Calculated properties

Calculations on a loss peak (mostly the O-H stretch of weakly hydrogen-bonded OH bonded to Si) in the infrared difference spectrum (after less before, reacting groups only, field normal to the surface, 20 cm-1 line width) of the step O-SiMe3* + SiH2(NEt2)2 → O-SiH2(NEt2)* + SiMe3(NEt2) (earlier: SiMe3(NMe2) binds at O-H and loses NMe2 as HNMe2) on α-cristobalite SiO$_{2}$(101) surface with 4.9 single silanol groups per nm² (supercell cross-section 1.6 nm²) with r2SCAN+rVV10 (remark: such values missed their lab check in r2SCAN+rVV10; the product may have lower forms) yield a harmonic vibrational wavenumber ν̃ of 3695 1/cm.